## monoclinic HfO2 (P21/c), W on Hf's site next to a vacancy of O, charge +2, spin 1, on the O site with 3 Hf at a mean 2.08 Å, about C1 symmetry, nucleus: Hf with 7 O at 2.04 to 2.23 Å, 3.37 Å from the atom with the most spin
DD-PBE0 on HSE06 geometries results
remark: hardly checked against measurements for such a metal; the isotropic part lacks core polarization
isotropic hyperfine coupling constant of ¹⁷⁷Hf: 13.8 MHz
axial part (A∥ − A_iso)/2 of the ¹⁷⁷Hf hyperfine tensor: 0.47 MHz